Computed values

tellurium-I, (0001) in-plane biaxial strain of +2% by PBE+D4 -> E$_{strained}$ − E$_{unstrained}$ 3.359 meV atom⁻¹, half-trace of the in-plane stress tensor (compression negative) 0.777 GPa
zirconium molybdenum nitride (ZrMoN$_{2}$) [R$\bar{3}$m], (10$\bar{1}$0) in-plane biaxial strain of -1.5% by PET-OMat-S (machine-learned potential) -> E$_{strained}$ − E$_{unstrained}$ 4.526 meV atom⁻¹, half-trace of the in-plane stress tensor (compression negative) -4.555 GPa
TmVO4 [I41/amd], +2% uniaxial strain along [110] by PET-OMat-S (machine-learned potential) -> E$_{strained}$ − E$_{unstrained}$ 1.294 meV atom⁻¹, applied uniaxial stress (σ > 0 for tension) 1.566 GPa
cobalt indium antimonide (Co$_{2}$InSb) [C2/m], (100) in-plane biaxial strain of -4.5% by PET-OMAD-S (machine-learned potential) -> E$_{strained}$ − E$_{unstrained}$ 46.92 meV atom⁻¹, half-trace of the in-plane stress tensor (compression negative) -9.152 GPa